| crystal | symmetry | system | functional | remark | result |
|---|---|---|---|---|---|
| Hg2Mg3Se5 | I-4m2 | - | r²SCAN+rVV10 | - | enthalpy of formation -0.95 eV atom⁻¹ |
| SnCuLa3S7 | P63 | - | GW (G0W0@PBEsol) | - | calculated widest band gap in the vicinity of the Fermi level 2.961 eV; calculated energy separation between the highest filled and lowest empty states 2.961 eV |
| AuSrP | P-6m2 | - | DFT-PBEsol | - | compression modulus 73 GPa |
| CoFeSr2N4 | Cmc21 | - | PBEsol+DMFT | - | largest lasting magnetic moment of any d shell in the paramagnetic regime 0.349 μ_B; largest equal-time local magnetic moment of any d shell 1.885 μ_B; quasi-particle mass in units of the bare band mass 1.349 |
| Zr3Au2In | P4/mmm | Ti substituting for Zr (next to 4 Au, 4 In and 4 Zr), 1 in 12 | DFT-r2SCAN | - | a 3.123 Å; lattice parameter c 12.38 Å; average distance from the dopant site to its 12 nearest neighbors 3.035 Å; relative variation of the volume per atom -1.111 % |
| VRuCoGa | P4mm | - | TM | - | calculated electronic band gap 0.00 eV |
| luzonite Cu3AsS4 | - | Sn_As, 1 of 4 replaced | DFT-PBEsol | - | substitution energy -1.04 eV |
| Hg4CdMgS6 | Cm | - | SCAN0 | doubtful: it includes the strain energy of another functional's geometry | E_mix (ref. CdHg2S3 and MgHg2S3, both Cmc21) 0.929 meV atom⁻¹ |
| Mo8W(101) surface | I4/mmm | film 8.9 angstroms in thickness | DFT-r2SCAN | - | calculated electronic band gap 0.00 eV |
| In2S2Se | R-3m | isolated sheet, 1L | DFT (LDA) | - | conduction-band effective mass 0.21 m0 |
| ZnMgO2 | Pmc21 | N_O (next to 3 Mg and 1 Zn), 1 of 16 replaced | DD-RSH-CAM | - | calculated energy separation between the highest filled and lowest empty states 4.074 eV; net spin magnetisation per cell 1 μ_B; largest atomic spin magnetic moment 0.566 μ_B |
| CuC4N2H4Cl2 | C2/m | isolated sheet, 1L | rVV10 | - | cleavage energy Ecl 0.38 J m⁻² |
| Y2Cu7Al | P-4m2 | neutral Cu vacancy (site 2 of 5), 40-atom cell | DFT-r2SCAN | - | average nearest-neighbor outward relaxation at the defect site -0.049 Å; largest displacement magnitude among host-lattice atoms 0.197 Å |
| Hf2Te3 | R-3 | neutral N interstitial, 30-atom cell | DFT-HSE06 | - | density of states N(E) averaged over approximately EF ± 0.4 eV 0.320 states/eV per atom |
| AlVO4 | Cmcm | - | DFT-PBEsol | - | direction-averaged hole mass mh (harmonic mean) 1.871 m0; modulus of rigidity (Hill average) 70.15 GPa; Young's modulus E in the Hill approximation 174.6 GPa; Hill-averaged Poisson ratio 0.244; longitudinal sound velocity vl (polycrystalline) 7.551 km s⁻¹ |
| PdNi4 | C2/m | (001) surface, 15.9 Å film | DFT-PBEsol | - | average distance from each atom to its closest neighbor 2.432 Å; separation of the film's two opposite outermost atomic planes 14.77 Å; smallest interatomic separation 2.409 Å |